{"formula": "dissociation of adsorbed Al(CH3)2ClF into Al(CH3)2F* and Cl* on Al-terminated Al3Ta(110)", "xc": "rev-vdW-DF2", "remark": "this method missed its lab check", "forward activation barrier from the adsorbed reactant [eV]": 0.64}
{"formula": "gaseous Nb(OMe)2⁻", "case": "anion of: dimethoxoniobium", "xc": "ωB97M-V//ωB97X-D3(BJ)", "multiplicity of the electronic ground state": 3}
{"formula": "NH2/NH-terminated β-Si3N4(0001) (6.0 NH2 nm⁻², 6.0 NH nm⁻²)", "case": "reaction N-Hf(NEtMe)3* + NH3 → N-Hf(NH2)(NEtMe)2* + HNEtMe (co-reactant's ligand exchange; following N-H* + Hf(NEtMe)4 → N-Hf(NEtMe)3* + HNEtMe; the grafted Hf is bonded to one NH and one NH2 of the surface), cell cross-section 1.50 nm² parallel to the surface", "xc": "r2SCAN+rVV10", "zero-point correction to E_a from the adsorbed state [eV]": -0.16, "ZPE correction to the apparent activation barrier, measured from the separated reactants [eV]": -0.06, "ZPE shift of the initial-state adsorption energy (before reaction) [eV]": 0.10, "zero-point energy correction to the reaction energy from the separated reactants to the separated products [eV]": 0.05}
{"formula": "(101) surface of α-cristobalite SiO2 with a single-silanol density of 4.9 nm⁻²", "case": "surface O atom (bonded to Si, and to Al of the adsorbate; level with the adsorbate-free surface's top heavy atom) beside reacted Al(NMe2)3 (turned into C6H19AlN3 (with H from the slab, on O)), surface concentration Γ = 0.61 nm⁻²", "xc": "HSE06 ΔSCF on r2SCAN+rVV10 geometries", "remark": "its lab check passed, but had no case like this; other products may be lower", "O 1s XPS binding energy referred to the vacuum level of the surface before adsorption and calibrated to a single measured peak [eV]": 536.69, "O 1s CLS relative to the substrate component [eV]": -1.26}
{"formula": "Si22C22O33H66 model of organosilicate glass (SiCOH) with a methyl-to-silicon ratio of 1", "case": "reaction Si-CH3 + HCl → Si-Cl + CH4 of one molecule with one Si-CH3 bond, at one 1.85 Å bond picked for a low product, with the attacked Si bonded to 2 O and 2 C, and the leaving C to 3 H and 1 Si at angles of 110°, 111° and 112° to the bond, with the molecule beside it, before it reacts", "xc": "r2SCAN+rVV10", "remark": "the glass is a bond-switching model", "q_Bader(attacked Si) [e]": 3.05, "AIM charge on the departing carbon atom [e]": -0.72, "net atomic charge of the molecule's Cl from Bader analysis [e]": -0.30, "net atomic charge of the transferred H from Bader analysis [e]": 0.30}
{"formula": "Zn:ZrO2 in the antipolar Pbca phase, 9.38 cation% Zn, with compensating V_O on 4.69% of O sites", "case": "fully relaxed, single Zr29Zn3O61 SQS", "xc": "LDA", "remark": "not checked against measurements", "shortest pseudocubic lattice parameter [Å]": 5.000, "second-longest pseudocubic lattice parameter [Å]": 5.051, "largest of the three pseudocubic cell lengths [Å]": 5.154}
{"formula": "Pca21-phase Hf0.5Zr0.5O2 doped with 3.12% Y and 3.12% Ga (cation-site basis) and containing 1.56% compensating O vacancies (O-site basis)", "case": "stress-free cell, one SQS of composition Hf15Zr15YGaO63, uniform +P to -P reversal, polar ↔ spacer layers", "xc": "r2SCAN+rVV10", "remark": "the band's highest image may be no saddle; another path to the same state is lower", "cell volume per cation at the saddle point [Å³]": 36.08, "calculated E_gap (at the transition state) [eV]": 3.93}
{"formula": "amorphous InGaZnO4 of low density (4.75 g/cm³)", "case": "O atom (bonded to 1 In, 1 Ga and 1 Zn at 1.89 to 2.09 Å), defect-free, quenched sample 6", "xc": "HSE06 on r2SCAN geometries", "remark": "such values missed their lab check; a learned potential made the glass", "NQCC C_Q for ¹⁷O [MHz]": 4.19}
{"formula": "N_O defect in a-Ga-Zn-O (Ga/Zn = 2/1)", "case": "at an O position whose bonds measured 1.85 and 2.03 Å to Ga and 2.12 and 2.15 Å to Zn before the defect was created", "xc": "HSE06", "remark": "a learned potential made the glass; not checked against measurements, and a related check on crystals missed; a single hole may be bound too weakly; one site in one model; includes a lasting rearrangement of the glass", "correlation energy U including structural relaxation [eV]": -0.47}
{"formula": "one Sn atom on free-standing monolayer 1H-MoSe2 with a vacancy of one Mo and three of its Se neighbours (cut from the upper face)", "xc": "rev-vdW-DF2 on r2SCAN+rVV10 geometries", "remark": "the same calculation in r2SCAN+rVV10 missed its lab check; the top is a crossing of two electronic states", "E_TS − E_free atom for penetration through the sheet [eV]": -2.70, "energy at the top of the pass-through path measured from the adatom state on the pristine monolayer [eV]": -1.59}
{"formula": "RP-phase Ca2HfO4", "case": "Pbca phase, (001) film at a biaxial misfit strain of +2%, ideal RP parent-cell axes with a ≤ b", "xc": "r2SCAN+rVV10", "remark": "not checked against measurements", "unit-cell edge length a [Å]": 4.099, "b-axis lattice constant [Å]": 4.099, "unit-cell dimension c [Å]": 11.607, "formula-unit volume [Å³]": 97.50, "average cation–anion–cation bond angle between linked octahedra [°]": 149.8}
{"formula": "wurtzite Zn0.67Mg0.33O doped with Ga (12.5% of cation sites), charge-compensated by cation vacancies (6.25% of cation sites)", "case": "fully relaxed, single Zn23Mg16Ga6O48 SQS", "xc": "r2SCAN", "remark": "not checked against measurements", "unit-cell edge length a [Å]": 3.254, "cell length c [Å]": 5.103}
{"formula": "IrF6 + HCl → IrClF5 + HF TS (protolysis, gas phase)", "case": "quartet path, step 2 of 2", "xc": "ωB97X-D3(BJ)", "H-F internuclear distance for the bond formed in going from reactants to products [Å]": 0.95, "MBO of the H–F bond that forms in the reaction": 0.88}
{"formula": "bare Mo(110)", "case": "Co atom (in C6H5CoO; bonded to 6 C, and to 2 Mo of the surface) of the adsorbed product of the step CoCp(CO)2 → Co(C5H5)(CO)* + CO*, coverage 0.89 per nm²", "xc": "PBEsol ΔSCF on r2SCAN+rVV10 geometries", "remark": "not checked against measurements; the product may have lower forms; less sure for a transition metal in a compound", "core-level Co 2p3/2 binding-energy shift (relative to Co bonded to 7 C in gaseous CoCp(CO)2, after adding the adsorbate-free surface's work function) [eV]": -2.80}
{"formula": "aqueous cleavage of the Si-N bond of Si(OH)2-NH in the ring Si(OH)2NH(SiH2NH) (a cluster model of silicon nitride) by HF with H3O⁺", "case": "3 additional explicit water molecules, 1 M preassociated etchant, alternative associative pathway, not the lowest path found", "xc": "ωB97M-V/C-PCM//B3LYP-D4", "remark": "this method missed its lab check; rough, as a constrained structure stands in for a saddle; ωB97M-V's Si-N barriers are far below those from measured etch rates", "ΔG‡ at 25 °C (maximum rise in G from the reactants or any prior minimum) [kJ mol⁻¹]": 17.0}
{"formula": "reaction Pb(OH)3⁺(g) → Pb(OH)2(g) + OH⁺(g)", "xc": "ωB97M-V//ωB97X-D3(BJ)", "remark": "not checked against measurements", "dissociation energy D_0 [eV]": 5.16}